DFT results

monoclinic NbAlO<sub>4</sub> (P2/c, monoclinic) by HSE03 -> electron band mass 1.29 mₑ
Ag3LaGa2O6 (C2/m) by r2SCAN -> electron band mass 0.40 mₑ
monoclinic Al<sub>4</sub>CdSbAs<sub>2</sub>PSe (Pm, monoclinic) by r2SCAN (remark: doubtful: two programs disagree under PBEsol) -> electron band mass 0.36 mₑ
triclinic GaInAg<sub>2</sub>SeTe<sub>3</sub> (P1, triclinic) by r2SCAN -> electron band mass 0.07 mₑ
tetragonal Al<sub>2</sub>AgLiSe<sub>4</sub> (I-4, tetragonal) by HSE06 -> electron band mass 0.21 mₑ
orthorhombic MoWSSe<sub>3</sub> (Pmc2<sub>1</sub>, orthorhombic) by r2SCAN+D3(BJ) -> electron band mass 0.71 mₑ
cubic Hg<sub>6</sub>BeMgS<sub>8</sub> (F-43m, cubic) by HSE12 -> electron band mass 0.15 mₑ
monoclinic Hf<sub>4</sub>Se<sub>7</sub>S (Pm, monoclinic) by HSE06+D3(BJ) -> electron band mass 0.39 mₑ
Al2Ge2O7 (P21/c) by LDA -> electron band mass 0.38 mₑ
monoclinic VMg<sub>2</sub>Br<sub>6</sub> (C2/m, monoclinic), 2D slab, 1L nanosheet by LDA (remark: doubtful: differences from other cells or methods may come from unequal k-meshes, smearings or other settings) -> electron band mass 1.71 mₑ
MgAg2GeS4 (I-4) by vdW-DF3-opt2 -> electron band mass 0.18 mₑ
monoclinic CdZnMg<sub>4</sub>O<sub>6</sub> (Pm, monoclinic) by HSE06 -> electron band mass 0.29 mₑ
monoclinic Mo<sub>2</sub>SeTe<sub>3</sub> (P2/m, monoclinic) by MS-PBEl -> electron band mass 0.57 mₑ
Cu4Al3GaO8 (C2/m) by PBEsol -> electron band mass 0.60 mₑ
monoclinic MoWS<sub>2</sub>Te<sub>2</sub> (P2/m, monoclinic) by SCAN+rVV10 (remark: doubtful) -> electron band mass 0.65 mₑ
monoclinic Ca<sub>6</sub>Si<sub>2</sub>SO (C2/m, monoclinic) by PBEsol -> electron band mass 0.22 mₑ
tetragonal SrB<sub>2</sub>C<sub>2</sub> (I4/mcm, tetragonal) by HSE06 -> electron band mass 0.76 mₑ
RbMgSb (P4/nmm) by r2SCAN+D3(BJ) -> electron band mass 0.29 mₑ
orthorhombic RuFe<sub>5</sub>Ti<sub>3</sub>Si<sub>3</sub> (Imm2, orthorhombic) by r2SCAN+rVV10 (remark: doubtful) -> electron band mass 2.08 mₑ
In6Ga3BP4As6 (C2) by r2SCAN -> electron band mass 0.06 mₑ
rhombohedral Sb<sub>4</sub>SiSe<sub>2</sub>S<sub>6</sub> (R3m, rhombohedral) by MS2 -> electron band mass 0.31 mₑ
SnZrBr6 (C2/m), sheet, 2 layers by MGGAC (remark: doubtful) -> electron band mass 0.80 mₑ
monoclinic Bi<sub>3</sub>ScSe<sub>6</sub> (P2<sub>1</sub>/m, monoclinic) by PBEsol -> electron band mass 0.26 mₑ
β-As<sub>2</sub>Te<sub>3</sub>, 2D slab, 2-layer by MVS -> electron band mass 0.12 mₑ